Computed values

Calculations on vacancy-mediated migration of magnesium in cubic cobalt silicide CoSi2 (space group Fm-3m) (Si-site substitutional–vacancy pair, vacancy also on the Si site) with optB86b-vdW on r2SCAN geometries (remark: not checked against measurements; an upper bound; activation energies built on it missed their lab check) yield a migration barrier in all three dimensions of 1.65 eV and an energy of the highest solute–vacancy exchange transition state above the lowest-energy solute–vacancy pair of 0.41 eV.